HSE06-D3(BJ)//r²SCAN+rVV10 predicts that the reaction ZrI4* → Zr vacancy + ZrI4(g) at a top Zr atom (originally bonded to 6 F) on amorphous ZrF4 (1.39 nm² cell) (remark: not checked against measurements; one site of one small amorphous model) has a desorption energy of the etch product of 1.71 eV.
HSE06 gives Y on Hf's site next to a vacancy of O in monoclinic HfO2 in P21/c (on the O site with 3 Hf neighbours at a mean 2.08 Å, net spin 1 μB at charge 0 and 0 μB at charge -1) (remark: the host also self-traps holes; such energies were too low in their lab check) a vertical emission energy if radiative (hole capture at charge -1) of 3.59 eV and a vertical photoionization energy (hole release from charge 0) of 5.45 eV.
rev-vdW-DF2 predicts that H2O adsorbed on Ru(0001) precovered with 3.1 Me-amd per nm² (1.59 nm² cell, Me-amd: N,N'-dimethylacetamidinate) (remark: this method missed its lab check on clean surfaces; the clean surface's cell may differ in width) has a change in adsorption energy from the clean surface (positive if weaker) of 0.16 eV.
rev-vdW-DF2 gives SiH2CH3 adsorbed at Ni/Si-terminated NiSi(111) with 1.9 nm⁻² of pre-adsorbed Me-amd (1.54 nm² cell, Me-amd: N,N'-dimethylacetamidinate) (remark: the layer rearranges into a higher form than its reference, and a lower one may exist; the search may have missed a lower arrangement of the layer) a shortest bond from adsorbate Si to surface Si of 2.36 Å, a C-H bond length within the adsorbate of 1.10 Å, a C-Si bond length within the adsorbate of 1.90 Å and a longest Si-H bond length within the adsorbate of 1.51 Å.
r²SCAN+rVV10 on rev-vdW-DF2 geometries predicts that an ordered monolayer of the thiol C12H23F3S (R-SH → RS* + ½ H2, R = 12,12,12-trifluorododecyl) on clean (110) facet of RuAl (remark: not checked against measurements; r2SCAN+rVV10's magnetism here may be an artefact; a small difference, which magnifies errors) has a reaction energy per added molecule (on going from 3.19 to 3.99 per nm², negative if favourable) of -3.8 eV.
r²SCAN molecular dynamics predicts that one impact of a neutral 15 eV Ar atom on TiN(100) surface without adsorbates (perpendicular impact aimed 0.1 Å from the highest Ti atom, trajectory 0.10 Å from an Ti 0.2 Å deep and 0.10 Å from an N 2.2 Å deep, slab temperature 0 K, depth increasing into the slab from zero at the host's highest atom, negative above it) (remark: one trajectory, not a mean) has a gain in potential energy (at 194.4 fs) of 6.34 eV.
r²SCAN gives an In atom (bonded to 6 O; 3.93 Å from the defect) at an O vacancy (charge +2; the missing O was bonded to 2 Ga and 2 Zn; nearest metals Ga at 2.1 Å, Zn at 2.2 Å, Zn at 2.3 Å, Ga at 2.4 Å and In at 3.4 Å) in InGaZnO4 (amorphous, quench rate = 3 K/ps) (remark: not checked against measurements; a learned potential made the glass; without the cell's charged background, about 0.2 eV higher per unit of positive charge; with the core hole its sign may differ) an initial-state In 1s binding-energy shift (relative to its element's mean in the defect-free film) of 0.07 eV and an initial-state In 1s binding-energy shift (relative to the same atom without the defect) of 0.46 eV.
PBEsol (partly with r²SCAN force constants) + T-matrix and Boltzmann transport predicts that the point defect Mg_i in zinc blende GaSb (charge state +2, free-carrier scattering neglected, defect concentration 1 × 10²⁰ cm⁻³) (remark: the same calculation in r2SCAN missed its lab check on dopants that give free carriers; the defect's scattering is probably a little low; the host's gap nearly or wholly closes in this functional) has a mean phonon-defect scattering rate (0.5 THz) of 0.013 ns⁻¹, a mean phonon-defect scattering rate (1 THz) of 0.59 ns⁻¹, a mean phonon-defect scattering rate (1.5 THz) of 22 ns⁻¹, a mean phonon-defect scattering rate (2 THz) of 40 ns⁻¹ and a mean phonon-defect scattering rate (3 THz) of 56 ns⁻¹.
r²SCAN predicts that In_P near the interface of pseudomorphic In0.5Ga0.5As on InP(001) (depth 8.1 Å in InP from interface 1, 4 In nearest neighbours) (remark: one site in one model; the same calculation in HSE06 missed its lab check) has an effective correlation energy U (charge 0) of 0.31 eV and an effective correlation energy U (charge -1) of 0.42 eV.
r²SCAN on HSE06 geometries gives the point defect Mo_Si in 4H-SiC (4H polytype, charge 0, spin 1, on the quasi-cubic site of Si, about C3v symmetry, nucleus: C with 3 Si at 1.86 to 1.87 Å and 1 Mo at 2.02 Å, 2.02 Å from the atom with the most spin, mean of 3 alike) (remark: in a test radical the isotropic part was over 25% off the all-electron value) an isotropic ¹³C hyperfine coupling a of -8.82 MHz and an axial ¹³C hyperfine coupling b (A∥ = a + 2b) of 0.57 MHz.
r²SCAN ΔSCF gives a Zn atom (with a share of the trapped electrons; neighbours O at 1.97, 2.01 and 2.49 Å; nearest metal Ga at 2.58 Å; 1.67 Å from the defect) at an O vacancy with one H 2.2 Å away (charge -1; as H on metal; the missing O was bonded to 2 Ga and 1 Zn; the metals nearest to the vacant site are Ga at 1.6 Å, Zn at 1.7 Å, Ga at 2.7 Å, Zn at 3.1 Å and Zn at 3.2 Å) in a-In–Ga–Zn–O with cation ratio In:Ga:Zn = 1:1:2 (remark: not checked against measurements; a learned potential made the glass; metals trap two of the electrons, and in HSE06 such forms are almost never as stable as charge +1; includes a lasting rearrangement of the glass; without the cell's charged background, about 0.2 eV higher per unit of positive charge) a core-level Zn 2p binding-energy shift (relative to its element's mean in the defect-free film) of 0.13 eV.
transition-state theory on r²SCAN+rVV10 with rev-vdW-DF2's prefactor predicts that a single adsorbed Mg atom on θ-TaN(0001) bearing a full NH layer at the next N positions (remark: this method missed its lab check on barriers; the program warned about an electronic state; the slab's magnetism may be an artefact; an idealized termination) has a rate per path of hopping in the easiest direction (25 °C) of 21 s⁻¹, a rate per path of hopping in the easiest direction (100 °C) of 4600 s⁻¹, a rate per path of hopping in the easiest direction (250 °C) of 2.2e+06 s⁻¹ and a rate per path of hopping in the easiest direction (400 °C) of 6.5e+07 s⁻¹.